Simulation summary

formula & symmetry & system & theory & remark & result \\
\hline
CaPd3O4 & Pm-3n & crystal structure from r2SCAN & r2SCAN+SOC + Boltzmann transport with a constant mean free path & the same calculation in r2SCAN missed its lab check; it has a gap, or nearly one, in some functional, so may be no metal & ordinary low-field Hall coefficient R_H at 295 K (negative for electrons) -5.00 ×10⁻¹⁰ m³/C \\
surface reaction SiHCl3_ad → SiCl3_ad + H_ad on Si-terminated MoSi2(112) (tetragonal phase) in the presence of 12.1 coadsorbed O per nm² & - & 1.24 nm² of surface per periodic cell & harmonic transition-state theory on r2SCAN+rVV10//rev-vdW-DF2 & the same calculation in rev-vdW-DF2 missed its lab check on clean surfaces' barriers; the layer has a lower arrangement that the search missed; the surface itself rearranges; may include a further rebuilding of the surface; only an estimate, as no saddle converged & log10 of the probability of reaction per impinging gas molecule at 300 °C, provided the layer does not block it -7.8 \\
gas-phase dissociative ionization e⁻ + NiCl2(NMe3) → NiCl(NMe3)⁺ + Cl + 2 e⁻ & - & - & PBE0-D3(BJ)//ωB97X-D3(BJ) & not checked against measurements & minimum energy thermochemically required for the reaction at 0 K 10.75 eV \\
oxygen vacancy in amorphous Ga–Zn–O (Ga:Zn = 1:1) & - & N = 162 atoms, sample 4 & DD-PBE0 + transition-state theory with r2SCAN prefactors & a learned potential made the glass; not checked against measurements; corrected for the glass's own relaxation & log10 of the defect diffusion coefficient in cm²/s for charge state +2 at 100 °C -27.3; log10 of the defect diffusion coefficient in cm²/s for charge state +2 at 200 °C -21.7; log10 of the defect diffusion coefficient in cm²/s for charge state +2 at 300 °C -18.2; log10 of the defect diffusion coefficient in cm²/s for charge state +2 at 400 °C -15.8 \\
hydroxylated wurtzite ZnO(0001), with 5.6 bridging OH per nm² & - & O atom (in CH4InO; bonded to H and In, and to Zn of the surface) of the adsorbed product of the step O-InMe2* + H2O → O-InMe(OH)* + CH4 (earlier: InMe3 binds at O-H and loses Me as CH4), coverage 0.92 per nm² & r2SCAN ΔSCF on r2SCAN+rVV10 geometries & not checked against measurements; the slab has an unscreened polarization field; the product may have lower forms & ΔBE(O 1s) vs. gas-phase H2O (reference O bonded to 2 H) -5.18 eV; initial-state component of the O 1s binding energy shift with respect to O coordinated by 2 H atoms in gaseous H2O -1.66 eV; O 1s final-state shift (screening part only) vs. O bonded to 2 H in H2O(g) -3.52 eV \\
O substituting for one Al atom at a depth of 2.1 Å in Al/Ru-terminated RuAl(110) & - & relaxed O position: off-site & rev-vdW-DF2 & this method missed its lab check on pure metals & O-for-Al substitutional energy with μ(O) = E(H2O, gas) − E(H2, gas) and μ(Al) = E(solid Al) per atom 4.33 eV; segregation energy E_seg with respect to the same type of site at a depth of 4.2 Å (negative if this site is favoured) -0.21 eV \\
GaAs & F-43m & tensile axis ∥ [110], all other σ_ij = 0 & r2SCAN & - & min. phonon freq. (20% tensile strain, small-supercell q-points, excl. Γ acoustic modes, imaginary if < 0) 1.76 THz \\
fully strained Al0.25Ga0.75N on (0001) GaN & - & N atom (bonded to 1 Al at 1.90 Å and 3 Ga at 1.96 Å; 1.0 Å into the Al0.25Ga0.75N from the interface at the Ga face (0001) of GaN) in a stack & r2SCAN ΔSCF on HSE06 geometries & atoms' shifts narrowly missed their lab check; one small model of the interface; the alloy is an ordered stand-in; includes this model's interface dipole & N 1s binding energy shift relative to the average inside the GaN layer 0.01 eV \\